Computed values

Formula, Space group, experiment, Method, Formation enthalpy [eV per atom]
lime (calcia), -, "formation enthalpy = -634.92 kJ/mol (lime, 298.15 K)", hybrid DFT (HSE06), -3.00
Cu12K4Se11, #121, -, r2SCAN+rVV10, -0.45